DFT results

With DFT (LDA), we obtain for a nanosheet of Bi5SbTe9 (biaxial in-plane strain ε = -0.5%) an ionization energy of 5.43 eV.
Calculations on a nanosheet of ordered Sb2S1.5Se1.5 (biaxial in-plane strain ε = +2%) with DFT (LDA) (remark: doubtful) yield an ionization energy of 5.69 eV.
Calculations on a nanosheet of ordered W0.5Mo0.5O3 (uniaxial ε = +1.2% along the shortest lattice translation) with DFT (r2SCAN) (remark: doubtful) yield an ionization energy of 8.46 eV.
Calculations on a nanosheet of ordered W0.5Mo0.5S2 (biaxial in-plane strain ε = +0.5%) with DFT-PBE yield an ionization energy of 5.82 eV.